DFT results

r2SCAN+rVV10 gives Fm-3m ScN(100) on I-42m Zr3GeO8(001) a work of separation of 1.54 J/m², a shortest distance across of 2.04 Å and an interface dipole of -1.63 eV.

r2SCAN+rVV10 predicts that a Nd$_2$O$_2$S(0001) [P$\bar{3}$m1]/CuInS$_2$(101) [I$\bar{4}$2d] stack has a work of separation of 0.515 J/m², a shortest distance across of 2.17 Å and an interface dipole of -1.19 eV.

r2SCAN+rVV10 predicts that a TaTe$_2$(20$\bar{1}$) [C2/m]/Bi$_2$Ru$_2$O$_7$(111) [Fd$\bar{3}$m] stack has a work of separation of 0.744 J/m², a shortest distance across of 2.78 Å and a contact potential of 1.23 eV.

r2SCAN+rVV10 gives a Ni(100) [Fm$\bar{3}$m]/ZnP$_2$(001) [P4$_3$2$_1$2] stack (remark: this method failed a lab check: work of separation) a work of separation of 2.73 J/m².

r2SCAN+rVV10 predicts that an AgScSe$_2$(10$\bar{1}$2) [P$\bar{3}$m1]/RbTbS$_2$(10$\bar{1}$4) [R$\bar{3}$m] stack, coincidence cell 2 has a work of separation of 0.473 J/m², a shortest distance across of 2.52 Å and an interface dipole of 1.17 eV.

r2SCAN+rVV10 predicts that an Ag$_2$SO$_4$(011) [Fddd]/GaN(110) [F$\bar{4}$3m] stack has a work of separation of 1.59 J/m², a shortest distance across of 2.01 Å and an interface dipole of -0.824 eV.

r2SCAN+rVV10 predicts that an Au(100) [Fm$\bar{3}$m]/NbRuSb(100) [F$\bar{4}$3m] stack, coincidence cell 3 (remark: this method failed a lab check: work of separation) has a work of separation of 2.53 J/m².

r2SCAN+rVV10 predicts that P63/mmc Tc(0001) on P21/c La2SiO5(10-1), fit 3 (remark: this method failed a lab check: work of separation) has a work of separation of 1.30 J/m².

r2SCAN+rVV10 predicts that a Ca(100) [Fm$\bar{3}$m]/Cu(100) [Fm$\bar{3}$m] stack, coincidence cell 4 has a work of separation of 2.01 J/m², a shortest distance across of 2.64 Å and a contact potential of -1.72 eV.

r2SCAN+rVV10 gives a Cu$_3$Ge(100) [Pmmn]/Cu$_3$Au(111) [Pm$\bar{3}$m] stack a work of separation of 2.93 J/m², a shortest distance across of 2.53 Å and a contact potential of -0.124 eV.

r2SCAN+rVV10 gives a W$_5$Si$_3$(101) [I4/mcm]/Te$_2$O$_5$(001) [P2$_1$] stack (remark: this method failed a lab check: work of separation) a work of separation of 2.15 J/m².

r2SCAN+rVV10 gives a Ga$_2$AsP(100) [P$\bar{4}$m2] [zincblende (110)]/RuP$_2$(010) [Pnnm] stack a work of separation of 1.10 J/m², a shortest distance across of 2.18 Å and an interface dipole of -0.827 eV.

r2SCAN+rVV10 gives a K(111) [Im$\bar{3}$m]/Y$_3$TaO$_7$(110) [C222$_1$] stack (remark: this method failed a lab check: work of separation) a work of separation of 0.599 J/m².

r2SCAN+rVV10 predicts that 6H SiC(0001)B on I41/amd CaCrO4(110) has a work of separation of 3.08 J/m², a shortest distance across of 1.79 Å and an interface dipole of 0.935 eV.

r2SCAN+rVV10 gives a NaErS$_2$(10$\bar{1}$1) [R$\bar{3}$m]/MoTe$_2$(0001) [P6$_3$/mmc] stack, coincidence cell 2 a work of separation of 0.283 J/m², a shortest distance across of 3.19 Å and an interface dipole of -0.284 eV.

r2SCAN+rVV10 gives a NbP(101) [I4$_1$md]/TaVO$_5$(010) [Pnma] stack (remark: this method failed a lab check: work of separation) a work of separation of 1.83 J/m².